First-principles data

Task: estimate the r2SCAN ΔSCF result for the complex formed by a Be vacancy and H at an interstitial site in wurtzite BeO (charge -1, atom: Be with 4 O at 1.57 to 1.69 Å, 2.6 Å from the defect) (remark: such values missed their lab check, which had only other elements).
Answer: core-level Be 1s binding-energy shift (relative to the perfect crystal) -1.00 eV, initial-state part of the Be 1s shift (relative to the perfect crystal) -1.00 eV and final-state (screening) part of the Be 1s shift (relative to the perfect crystal) 0.00 eV